First-principles data

Within vdW-DF-C09, orthorhombic In3GaP3Sb (Pmm2) (remark: doubtful: it includes the strain energy of another functional's geometry) is found to have a formation enthalpy of -0.14 eV atom⁻¹.
Within optB86b-vdW, trigonal magnesium cadmium mercury sulfide (Mg3Cd2HgS6) (P3m1) (remark: doubtful: it includes the strain energy of another functional's geometry) is found to have a formation enthalpy of -1.05 eV atom⁻¹.
Within DFT-HSE06, trigonal Pd3Cu2Ag intermetallic (P-3m1) is found to have a calculated E_gap of 0.00 eV.
As measured, Ga0.8In0.2As (alloy, F-43m) has a band gap of 1.13 eV (film, 300 K, direct, epitaxial single crystal on (100) GaAs, n = 1e17 to 1e18 cm-3, electroreflectance). InGa4As5 (R3m) was studied in DFT-r2SCAN, where its calculated lowest direct bandgap equals 0.432 eV.
Within HSE06+D3(BJ), trigonal indium tin telluride (InSnTe3) (P-31m) is found to have a cell volume per atom of 32.1 Å³ per atom.
orthorhombic Au2GeS3 (Cmc2_1) was studied in DFT-r2SCAN (remark: without LO-TO splitting), where its maximum zone-center phonon frequency (no LO-TO splitting) equals 412 cm-1.
rhombohedral sodium gadolinium selenide (NaGdSe2) (R-3m) ((0001) in-plane biaxial strain of -2.4%) was studied in mTASK, where its total magnetic moment per atom equals 1.75 Bohr magnetons per atom.
Within PBEsol+U, cubic BaFeO3 (Pm-3m) is found to have a density of states N(E) averaged over approximately EF ± 0.2 eV of 0.445 states/eV per atom, a spin polarization near the Fermi level of 16.28 % and a maximum atom-resolved spin moment of 3.992 μ_B.
Within GFN1-xTB (tight binding), trigonal Ga6P3As2Sb (P3m1) is found to have an elastic stiffness coefficient c44 of 24.56 GPa, a ν (Hill average) of 0.295, an empirically estimated Vickers hardness of 4.494 GPa, an aggregate compressional wave velocity VP of 4.761 km/s, a transverse acoustic velocity vT in polycrystalline form of 2.567 km/s and a θD from elastic constants of 295.8 K.
WTa2Pt (P4/mmm) was studied in DFT (LDA), where its density of states N(E) averaged over approximately EF ± 0.2 eV equals 0.786 states/eV per atom, its ⟨vF⟩ equals 4.119 10⁵ m/s, its modulus of rigidity (Hill average) equals 88.25 GPa, its E_Hill equals 239.5 GPa, its elastic stiffness coefficient c11 equals 396.1 GPa and its elastic stiffness coefficient c12 equals 184.0 GPa.
Within DFT-r2SCAN, SnGe5Pb2 (Cmm2) is found to have a cell volume per atom of 28.7 Å³ per atom.
tetragonal cobalt aluminum germanide (Co5Al4Ge) (P4/mmm) (uniaxially strained by +1% along [001]) was studied in BEEF-vdW, where its density of states N(E) averaged over approximately EF ± 0.2 eV equals 0.459 states/eV per atom, its spin polarization near the Fermi level equals 29.41 %, its maximum atom-resolved spin moment equals 0.644 μ_B, its E_strained − E_unstrained equals 0.576 meV atom⁻¹ and its applied uniaxial stress (σ > 0 for tension) equals 1.724 GPa.